Calculated properties

compound & space group & system & theory & remark & result & measured \\
\hline
ordered Sn$_{0.5}$Si$_{0.5}$O$_2$ & Pmn2$_1$ & - & GGA-PBE & - & volume 10 Å³ per atom & - \\
NbW$_2$ & Fmmm & - & GGA-PBE & - & density of states within about 0.2 eV of the Fermi level 0.458 states/eV per atom; mean Fermi velocity 7.758 10⁵ m/s & - \\
HfN$_6$Ti$_3$Zr$_2$ & C2/m & (100)-oriented surface, 14.0 Å film & r²SCAN & - & density of states within about 0.2 eV of the Fermi level 0.443 states/eV per atom & - \\
Ge$_2$HfO$_8$Si & P2 & neutral $\mathrm{V_{O}}$ (next to 1 Ge, 1 Hf and 1 Si), 24-atom cell & HSE03 & - & calculated widest gap near the Fermi level 2.386 eV; calculated gap between filled and empty levels 2.386 eV & - \\
In5GaTe3Se3 & - & sheet & revPBE & doubtful & ionization potential 5.2 eV & - \\
cubic zinc telluride & - & (110)-oriented surface, 4.4 Å film & PBE+D3 & - & calculated band gap 2.4 eV & bulk ZnTe (zinc blende, F-43m): band gap = 2.25 eV \\
NZr$_2$ & P4$_2$/mnm & - & LAK & - & density of states within about 0.4 eV of the Fermi level 0.423 states/eV per atom & - \\
CoNi$_2$Si$_6$ & Immm & (001)-oriented surface, 5.7 Å film & PET-OMat-S (machine-learned potential) & - & surface energy 1.4 J/m² & - \\
ordered MoSSe$_{0.5}$Te$_{0.5}$ & - & $\mathrm{Fe_{Mo}}$ (next to 3 S, 2 Se and 1 Te) in a sheet, 8.33% Fe & GGA-PBEsol & - & net spin moment of the cell 2 μB; largest spin moment on one atom 1.150 μB & - \\
ordered Sr$_{0.5}$Ca$_{0.5}$NbO$_3$ & P4mm & - & SevenNet-l3i5 (machine-learned potential) & - & volume 14 Å³ per atom & - \\
AlAs$_3$Ga$_2$ & Cmc2$_1$ & - & PET-OMAD-S (machine-learned potential) & - & bulk modulus 67 GPa & - \\
Al$_4$As$_5$B & R3m & - & GGA-PBE & doubtful: the k-mesh, or the interpolation on it, may be too coarse & lattice constant a 3.987 Å; lattice constant c 47.83 Å & - \\
lonsdaleite (carbon) & - & (0001)-oriented surface, 12.5 Å film, hydrogen-capped & r²SCAN+D3(BJ) & - & electron affinity 0.4 eV & - \\
Al$_2$NiRu & Fm$\bar{3}$m & neutral $\mathrm{Ru_{Ni}}$, 32-atom cell, from the pure elements & GGA-PBEsol & - & defect formation energy -0.5 eV & - \\
Cr$_2$N$_5$Ti$_3$ & C2/m & - & GGA-PBEsol & - & lattice constant a 9.248 Å; lattice constant b 4.176 Å; lattice constant c 6.538 Å; density 5.872 g/cm³; mean distance to the nearest neighbour 2.050 Å; β of the conventional cell 134.6 ° & - \\
Mg7CdZn2S6Se4 & P1 & - & r²SCAN & - & mean distance from Mg to its 4 nearest neighbours 2.497 Å & - \\